wurtzite AlN with Lu on 16.7% of the cation sites, (0001) film at 0% biaxial strain, one quasi-random Al40Lu8N48 cell, uniform polarization reversal through the layered hexagonal structure by GGA-PBEsol (remark: the same calculation in r2SCAN+rVV10 missed its lab check; real films switch at far lower fields) -> intrinsic switching field from the maximum slope of the energy path, forward 29.3 MV/cm, homogeneous-switching coercive field from the path's steepest slope, backward 29.3 MV/cm
wurtzite GaN with In on 16.7% of the cation sites, stress-free, one quasi-random Ga40In8N48 cell, uniform polarization reversal through the layered hexagonal structure by GGA-PBEsol (remark: the same calculation in r2SCAN+rVV10 missed its lab check; real films switch at far lower fields) -> intrinsic switching field from the maximum slope of the energy path, forward 37.0 MV/cm, homogeneous-switching coercive field from the path's steepest slope, backward 37.0 MV/cm
ZrO2:Sc (Pca2₁, 6.25% cation-site substitution, 1.56% of O sites vacant for charge balance), (001) film at -2% biaxial strain, one quasi-random Zr30Sc2O63 cell, uniform polarization reversal with the polar and spacer layers swapping roles by DFT-LDA (remark: the same calculation in r2SCAN+rVV10 missed its lab check; real films switch at far lower fields) -> intrinsic switching field from the maximum slope of the energy path, forward 11.3 MV/cm, homogeneous-switching coercive field from the path's steepest slope, backward 9.5 MV/cm
polar orthorhombic (Pca21) ZrO2 with Sn on 3.12% of the cation sites and uncompensated vacancies on 3.12% of the O sites, stress-free, one quasi-random Zr31SnO62 cell, uniform polarization reversal with oxygen crossing the cation planes, through Pbcm by GGA-PBEsol (remark: the same calculation in r2SCAN+rVV10 missed its lab check; real films switch at far lower fields) -> intrinsic switching field from the maximum slope of the energy path, forward 13.3 MV/cm, homogeneous-switching coercive field from the path's steepest slope, backward 11.8 MV/cm
wurtzite Al0.67Sc0.33N with Zn on 18.8% of the cation sites and compensating vacancies on 6.25% of the N sites, stress-free, one quasi-random Al23Sc16Zn9N45 cell, uniform polarization reversal through the layered hexagonal structure by GGA-PBEsol (remark: the same calculation in r2SCAN+rVV10 missed its lab check; real films switch at far lower fields) -> intrinsic switching field from the maximum slope of the energy path, forward 9.2 MV/cm, homogeneous-switching coercive field from the path's steepest slope, backward 5.7 MV/cm
cation-codoped polar orthorhombic ZrO2 containing In (6.25% of cation sites) and Ta (6.25% of cation sites), stress-free, one quasi-random Zr28In2Ta2O64 cell, uniform polarization reversal through the tetragonal structure by DFT-LDA (remark: the same calculation in r2SCAN+rVV10 missed its lab check; real films switch at far lower fields) -> intrinsic switching field from the maximum slope of the energy path, forward 10.5 MV/cm, homogeneous-switching coercive field from the path's steepest slope, backward 11.6 MV/cm
o-Hf0.25Zr0.75O2 (Pca2₁, polar) with 6.25% of O sites vacant and uncompensated, stress-free, one quasi-random Zr24Hf8O60 cell, uniform polarization reversal with oxygen crossing the cation planes, through Pbcm by DFT-LDA (remark: the same calculation in r2SCAN+rVV10 missed its lab check; real films switch at far lower fields) -> intrinsic switching field from the maximum slope of the energy path, forward 11.7 MV/cm, homogeneous-switching coercive field from the path's steepest slope, backward 10.7 MV/cm
HfO2:Sc (Pca2₁, 12.5% cation-site substitution, 3.12% of O sites vacant for charge balance), stress-free, one quasi-random Hf28Sc4O62 cell, uniform polarization reversal with oxygen crossing the cation planes, through Pbcm by r2SCAN+rVV10 (remark: this method missed its lab check; real films switch at far lower fields) -> intrinsic switching field from the maximum slope of the energy path, forward 16.6 MV/cm, homogeneous-switching coercive field from the path's steepest slope, backward 16.7 MV/cm